Calculated properties

Compound	Symmetry	Functional	Result	lab value
OsMg2H6	No. 225	HSE	calculated minimum direct energy gap 4.70 eV	-
wurtzite BeS	No. 186	HSE	calculated minimum direct energy gap 6.24 eV; density 2.38 g/cm^3; ΔE vs. competing phases 7 meV/atom	BeS (cubic, F-43m): density = 2.36 g/cm³ (298 K)